Compound & Symmetry & Method & Result \\
\hline
orthorhombic FeAsSe & Pmn2$_1$, No. 31 & GGA-PBEsol & largest atomic magnetic moment 0.76 μB; net magnetization 0.00 T; spin polarization ratio at the Fermi energy (absolute value) 0.0 %; E(lowest non-FM order) − E(FM) -9 meV per magnetic atom \\
La2Ni2O5 & P4/mmm & r²SCAN & largest atomic magnetic moment 1.35 μB; net magnetization 0.00 T; E(lowest non-FM order) − E(FM) -70 meV per magnetic atom \\